Computed values

orthorhombic Ba₃GaN₃ (#63), neutral N-site vacancy / DFT-r2SCAN / ΔM_tot per vacancy: 0.00 μB
hexagonal HgWSe₂ (#187), neutral Se-site vacancy / r²SCAN+rVV10 / ΔM_tot per vacancy: 0.00 μB
rhombohedral BaIn₃Ta₄O₁₂ (#166), neutral O-site vacancy / DFT-r2SCAN / ΔM_tot per vacancy: 0.00 μB
Ti8MoC6Sb2 (Cm), neutral Sb vacancy / DFT-r2SCAN / ΔM_tot per vacancy: -0.91 μB
orthorhombic Ba₂CdAs₂ (#72), neutral Cd-site vacancy / DFT-r2SCAN / ΔM_tot per vacancy: 0.00 μB
trigonal YCd₂AsSe₂ (#164), neutral Se-site vacancy / r²SCANh / ΔM_tot per vacancy: 0.00 μB
hexagonal Be₃TaN₃ (#187), neutral N-site vacancy / r²SCANh / ΔM_tot per vacancy: 1 μB
NaLi5Zn6V5SbO24 (P1), neutral O vacancy / DFT-PBEsol / ΔM_tot per vacancy: 0.00 μB
tetragonal CuPaO₄ (#140), neutral O-site vacancy / DFT-r2SCAN / ΔM_tot per vacancy: 0.67 μB
CsAsS2 (C2/m), neutral As vacancy / r²SCAN+rVV10 / ΔM_tot per vacancy: 1 μB
MgW4O12 (P1), neutral O vacancy / r²SCAN+U / ΔM_tot per vacancy: 0.00 μB
triclinic K₂BiS₂ (#2), neutral Bi-site vacancy / r²SCAN+rVV10 / ΔM_tot per vacancy: 1 μB